Calculated properties

compound; space group; case; method; ⟨d_NN⟩ [angstrom]; height difference Δz between the highest and lowest atoms [angstrom]; mean interlayer spacing ⟨d⟩ [angstrom]
δ-GaSe; P63mc; ultrathin sheet, 3 layers; r2SCAN+D3(BJ); 2.444; 20.88; 8.065